Calculated properties

At the MACE-MPA-0 (machine-learned potential) level, LaCoGeN (P4/nmm, #129) shows a bulk modulus of 116 GPa. According to PET-OMat-S (machine-learned potential), ordered CuCd0.5Hg1.5GaSe4 (C2, #5) has a speed of sound (shear waves, polycrystal) of 1.762 km s⁻¹ and a Debye temperature from elastic wave velocities of 197.5 K. At the HSE06 level, Fe substituting for Ga (site 2 of 3) in In3Ga3AlAs7 (Cm) (1 in 9) (remark: doubtful: it includes the strain energy of another functional's geometry) shows a ΔE_sub of 1.30 eV. At the r2SCAN+SOC level, Sc3Ir2Ga4 (C2/m, #12) shows an electronic density of states near the Fermi level (within about 0.2 eV) of 0.447 states/eV per atom. At the r2SCAN+SOC level, the point defect Zn_Mo in γ-molybdenum monocarbide (1 in 18) shows an electronic density of states near the Fermi level (within about 0.4 eV) of 0.270 states/eV per atom. According to PBEsol+DMFT, the (1 0 0) surface of BaEr2NiO5 (Immm, #71) (5.5 Å film) has a largest paramagnetic-state d-shell local moment at long times of 1.871 μB and a largest unscreened (instantaneous) d-shell local moment of 1.918 μB. At the HSE06 level, a neutral N interstitial in TiPdIn (P63/mmc) (36-atom cell) shows an electronic density of states near the Fermi level (within about 0.4 eV) of 0.448 states/eV per atom. According to MVS, the point defect Si_As in ordered YAs0.25Sb0.75 (Cmmm, #65) (1 in 4) has an electronic density of states near the Fermi level (within about 0.4 eV) of 0.153 states/eV per atom. According to optB88-vdW, the point defect Zn_Ag in Ag2V3S6Te (P-62m, #189) (1 in 6) (remark: doubtful: it includes the strain energy of another functional's geometry) has a ΔE_sub of -0.26 eV. At the r2SCAN level, the point defect Ti_V^{0} in Ti2VO6 (P42/mnm, #136) (36-atom cell) shows a total spin moment ms of the cell of 3 μB and a maximum local spin moment of 0.937 μB. At the r2SCAN level, As substituting for Ti in cubic SrTiO3 (Pm-3m) (1 in 8) shows a cell length a of 3.894 Å and a change in average atomic volume of -1.009 %. At the PBEsol+SOC level, the point defect Co_Ru in RuTlF6 (R-3, #148) (1 in 4) (remark: doubtful: the moment doesn't fit the electron count, so bands are partly filled on this k-mesh) shows a total spin moment ms of the cell of 8.642 μB, a maximum local spin moment of 1.966 μB and a maximum absolute local orbital moment of 0.089 μB. According to BEEF-vdW, Mg3AuZn2 (P4/mmm, #123) has a softest optical mode frequency at q = 0 (negative if unstable) of 69.85 1/cm. At the HISS level, the (1 0 0) surface of ZrTiCu (P4/nmm, #129) (4.6 Å film) (remark: doubtful: it includes the strain energy of another functional's geometry) shows an E_surf of 2.16 J/m2. At the PBEsol level, V3Ru (Cmcm) shows a cell volume per atom of 12.9 Å³/atom. At the SOGGA level, the (11-20) surface of Pb4SnSeTe4 (R-3m, #166) (9.0 Å film) shows an E_vac − E_VBM of 4.59 eV.